SCAN gives ThSeF2 (Pmmn) (at the lattice parameters of ThSF2) a hole eff. mass (directional harmonic avg.) of 0.516 m₀.
LDA gives Y2CoPdC (P4/mmm) (biaxial ε∥ = +1%, (001) plane) a density of electronic states g(E) within roughly 0.2 eV on either side of the Fermi level of 0.480 states/eV per atom.
SevenNet-l3i5 (machine-learned potential) predicts that MnRhTe (F-43m) has an E_f of -0.3 eV/atom.
PBEsol gives YNbN2 (P-6m2) a density of electronic states g(E) within roughly 0.4 eV on either side of the Fermi level of 0.302 states/eV per atom and an energy relative to the P63/mmc ordering of 163.6 meV/atom.
revTPSS predicts that Y4O3 (I4/mmm) (remark: doubtful: it includes the strain energy of another functional's geometry) has an E_f of -2.5 eV/atom.
PET-OMAD-S (machine-learned potential) predicts that In5AlP5Bi (P3m1) has an elastic stiffness c44 of 18.78 GPa, a νH of 0.334, a longitudinal acoustic velocity (polycrystalline average) of 4.182 km/s, a polycrystalline transverse sound velocity of 2.090 km/s and a Debye characteristic temperature from elastic data of 235.1 K.
PBEsol predicts that Cs2KRbS6 (Cm) has a polycrystalline transverse sound velocity of 1.624 km/s and a Debye characteristic temperature from elastic data of 172.8 K.
BEEF-vdW gives PbCrF6 (R-3m) (at the lattice parameters of PbRhF6) a magnetization M of 0.2 μ_B/atom.
revTPSS predicts that NbAu2 (P6/mmm) (+3% biaxial strain in the (0001) plane) (remark: doubtful) has a density of electronic states g(E) within roughly 0.2 eV on either side of the Fermi level of 0.325 states/eV per atom and a ⟨vF⟩ of 5.362 10⁵ m/s.
rMS-RPBEl gives PdCu4Ag (F-43m) (on the lattice of PdCu4In) a calculated bandgap energy of 0.0 eV.
LDA predicts that KAgC2N2 (R-3m) has a calculated bandgap energy of 2.7 eV.
EAM (force field) predicts that Co7Pt (Fm-3m) has a cell volume per atom of 11 Å3/atom.
r2SCAN predicts that Ge (P43212) (+1.5% biaxial strain in the (100) plane) has an optical transition energy (median) of 2.442 eV, a strain energy of 3.885 meV/atom and a mean in-plane stress (negative in compression) of 2.202 GPa.
PBEsol predicts that CsAuHgSe2 (Cmme) (on the lattice of CsAuHgS2) has a Debye characteristic temperature from elastic data of 113.8 K.
LDA predicts that BaBiSe2F (P4/nmm) (remark: doubtful: it includes the strain energy of another functional's geometry) has an E_f of -1.8 eV/atom.
r2SCAN gives Zn6InO8 (Fm-3m) (remark: doubtful: the average over energy may be far from the value at the Fermi level itself, and can even change the other way) a density of electronic states g(E) within roughly 0.4 eV on either side of the Fermi level of 0.301 states/eV per atom.
PBEsol gives Na3ScCl6 (R-3) (at the lattice parameters of Na3LuCl6) an elastic stiffness c33 of 35.78 GPa, an elastic stiffness c44 of 11.30 GPa, a νH of 0.273, a longitudinal acoustic velocity (polycrystalline average) of 3.852 km/s, a polycrystalline transverse sound velocity of 2.151 km/s and a Debye characteristic temperature from elastic data of 241.8 K.
HSE06 gives Mg2BeCd3S6 (P3m1) a calculated bandgap energy of 2.6 eV.
GW (G0W0 from HSE06) predicts that MgGeTeO6 (P312) has a calculated bandgap energy of 6.3 eV.
PET-OMat-S (machine-learned potential) gives Ga3In3P2Sb4 (Cm) (under biaxial strain of +3% in the (001) plane, other dimensions fixed) a strain energy of 17.08 meV/atom and a mean in-plane stress (negative in compression) of 2.878 GPa.
PBEsol predicts that CuCr2S4 (Fd-3m) (started as Fd-3m) has an E_f of -0.7 eV/atom.
PBEsol predicts that Au8Li (I4/mmm) (on the lattice of Pt8Li) has a compression modulus of 298 GPa.
EV93 predicts that PdTa2O6 (P42/mnm) (remark: doubtful: a missing or small moment may come from starting with too little spin, or none) has a calculated bandgap energy of 0.0 eV.
HSE12 predicts that TiAgZn2 (Fm-3m) has an elastic stiffness c44 of 66.54 GPa, a νH of 0.333, a longitudinal acoustic velocity (polycrystalline average) of 4.655 km/s, a polycrystalline transverse sound velocity of 2.329 km/s and a Debye characteristic temperature from elastic data of 312.6 K.